With r2SCAN+SOC, we obtain for ZrPd8 (I4/mmm, No. 139) a cell volume per atom of 15.4 Å³/atom.

Calculations on Ba3TiS4O (R3m) with MACE-MPA-0 (machine-learned potential) yield a Hill shear modulus of 11.48 GPa, an isotropic Young's modulus in the Voigt–Reuss–Hill (VRH) scheme of 31.75 GPa, a stiffness matrix element C11 of 69.02 GPa, a stiffness matrix element C12 of 47.46 GPa, a stiffness matrix element C13 of 30.79 GPa and a stiffness matrix element C33 of 56.73 GPa.